Calculated properties

With PET-OMAD-S (machine-learned potential), we obtain for GaAlAsSb (Pmm2) (-1% biaxial strain in the (001) plane) a total energy per atom referenced to zero strain of 1.358 meV per atom and an avg. in-plane stress (+ = tension) of -0.840 GPa.
With PBEsol, we obtain for TiWMoSi6 (Fmm2) a ρ(300 K) of 19.3 μΩ cm.
Calculations on AuLiO4Sr2 (P4/mmm, tetragonal) with r²SCAN+D4 (remark: without LO-TO splitting) yield a highest Γ-point phonon frequency of 633 1/cm.
Calculations on AlAsPTl (P-4m2, tetragonal) with r2SCAN yield a lowest optical phonon frequency at Γ (imaginary shown as negative) of 37.68 1/cm.
With HSEsol, we obtain for ordered Ca2Sn0.5Ge0.5P2 (Cm, monoclinic) a volume of 22.9 Å³ per atom.
With HSE06, we obtain for LaPtSn3 (I4mm) a N(E) within ~0.2 eV of EF of 0.227 states/eV per atom.
Calculations on BiGaPTl (Cc, monoclinic) with MACE-MPA-0 (machine-learned potential) yield a formation energy from the elements of 0.03 eV atom⁻¹.
With PBEsol, we obtain for PdPt3Te4 (C2/m, monoclinic) an average nearest-neighbor distance around Pd (CN = 8) of 2.799 Å and an average nearest-neighbor distance around Pt (CN = 8) of 2.793 Å.
Calculations on ordered In0.4Al0.6P0.8Sb0.2 (R3m, rhombohedral) with mBEEF yield a harmonic mean of the directional hole effective masses of 0.301 m₀.
Calculations on Pb3MgSe2Te2 (R3m) with PBEsol yield a volume of 28.9 Å³ per atom.
Calculations on ORa2Rb2S2 (Cm, monoclinic) with HSE06 yield a crystal density of 4.291 g cm⁻³, a ⟨dNN⟩ of 2.938 Å, a cell length a of 15.49 Å, a b-axis lattice constant of 4.448 Å, a length of lattice vector c of 8.040 Å and a conventional unit-cell parameter β of 100.8 °.
With HSE06, we obtain for GeMoSi (P3212, trigonal) (remark: without LO-TO splitting) a highest Γ-point phonon frequency of 370 1/cm.